According to r²SCAN+rVV10, the (100) surface of Yb(H2PO2)3 (space group C2/m) (ending in H over 2 H, H and P) has an energy per unit area to cleave the crystal of 21.7 meV/Å^2 and a directionally averaged tensile surface stress of 0.0 N/m. According to r²SCAN+rVV10, the α-lead monoxide(001) surface (Pb termination above 2 O) has an energy per unit area to cleave the crystal of 24.3 meV/Å^2 and a directionally averaged tensile surface stress of 0.3 N/m.